{"compound": "FeCo(110)/FeAl6(001) stack", "method": "r2SCAN+rVV10", "W_sep [J/m²]": 4.03, "shortest interfacial contact distance [angstrom]": 2.39, "ΔΦ (FeCo relative to FeAl6) [eV]": 0.69}
{"compound": "ε-GaSe(0001)/WS2(0001) stack", "method": "r2SCAN+rVV10", "W_sep [J/m²]": 0.26, "shortest interfacial contact distance [angstrom]": 3.50, "interface dipole [eV]": -0.05}